Computed values

| Crystal | System | Method | Remark | Gibbs energy barrier at 25 °C (largest rise from the reactants or any minimum reached first) [kJ/mol] |
|---|---|---|---|---|
| Si-Si bond scission by HF$_{2}$⁻(aq) at the SiH$_{2}$-SiH$_{2}$ unit of cyclo-SiH$_{2}$(SiH$_{2}$)$_{4}$ (a molecular model of a-Si) | 3 further explicit waters, etchant at 1 mol/L, an alternative to the lowest path found, associative path | ωB97M-V/C-PCM//B3LYP-D4 | this method missed its lab check; rough, as a constrained structure stands in for a saddle | 85.2 |